Formula  Symmetry  System  Method  Remark  Result
PdSeO3  P21/m  Cl on O's site, site 4f at 0.3 0.54 0.29, in equilibrium with the phases into which the crystal would decompose  r2SCAN+rVV10 with HSE06 band edges  further charges may be stable  formation energy (charge +1, Fermi level at VBM) 0.82 eV; formation energy (charge 0, Fermi level at VBM) 2.00 eV
Sr3GaN3  P63/m, #176  point defect N_Ga  r2SCAN with HSE06 band edges  -  zero-phonon line energy E_ZPL for capture of a hole by the defect with charge 0 1.11 eV; relaxation energy for hole capture in charge state 0 0.42 eV; average phonon energy for hole capture in charge state 0 43 meV; HR factor S, lower limit (h⁺ capture, charge state 0) 10.0; classical activation energy for non-radiative capture of a hole by the defect with charge 0 0.28 eV; luminescence peak if a centre of charge 0 captures a hole radiatively 0.69 eV
Lu3ScO6  R-3, #148  point defect V_O, Wyckoff site 18f, x = 0.03, y = 0.21, z = 0.4  r2SCAN with HSE06 band edges  -  no. of unpaired e⁻ (charge +2) 0.00; no. of unpaired e⁻ (charge +1) 1; no. of unpaired e⁻ (charge 0) 0.00; no. of unpaired e⁻ (charge -1) 1
Pr2BC  C2/m  -  r2SCAN+rVV10  4f levels left out  exfoliation energy 78.2 meV Å⁻²; exfoliation energy per atom 261 meV atom⁻¹; single-layer electronic density of states at the Fermi energy 0.57 per eV per atom; monolayer work function 3.19 eV; layer net moment without 4f moments 0.83 μB per formula unit
K2AgSb3O9  Pn-3  O vacancy, site 12f at 0.61 0.25 0.25  r2SCAN with HSE06 band edges  further charges may be stable  zero-phonon line energy E_ZPL for capture of a hole by the defect with charge +1 1.49 eV; relaxation energy for hole capture in charge state +1 1.19 eV; average phonon energy for hole capture in charge state +1 43 meV; HR factor S, lower limit (h⁺ capture, charge state +1) 27.6; classical activation energy for non-radiative capture of a hole by the defect with charge +1 0.02 eV
Ba0.1Sr0.9MoO4  I41/a  random alloy  r²SCAN  -  average Ba–O nearest-neighbor distance 2.71 Å; average Sr–O nearest-neighbor distance 2.61 Å
ordered ferroelectric Hf0.5Zr0.5O2  Pc, #7  In interstitial migration, 1+ charge state  HSE  -  E_m along [1 0 0] 1.36 eV
YAu2Ga  P63/mmc, #194  (10-10) face, YAu2 termination above YAu2  r²SCAN  -  WF 3.7 eV
NiRhP  P4/nmm, #129  Mn in dilute solid solution  r²SCAN  it replaces Rh  dissolution energy at saturation 0.56 eV; solute-induced volume change 0.5 Å³ per solute atom; solute magnetic moment 3.0 Bohr magnetons
Cu2ZnSi0.25Sn0.75S4  Pmn21, #31  disordered solid solution  r²SCAN  -  average volume per atom 19 Å³ per atom
beta-Si3N4  P63/m, #176  V_N–H_i complex  r²SCAN  -  metastable E(2+/1+) - E_VBM 1.60 eV; metastable E(1−/2−) - E_VBM 2.95 eV
GaAl3P4  P-43m  Si on Al's site, in the growth that favours it most  r2SCAN with HSE06 band edges  -  formation energy (charge +1, Fermi level at VBM) -1.23 eV; formation energy (charge 0, Fermi level at VBM) 0.93 eV; formation energy (charge -1, Fermi level at VBM) 3.94 eV